Simulation summary

1. Hg3Cd2Be5Te10 (C2, monoclinic): HISS calculated band gap by HISS 2.46 eV, calculated excess of the least direct gap over the band gap by HISS 0.00 eV
2. Sr5Ge3 (I4/mcm): r2SCAN formation energy -0.7 eV per atom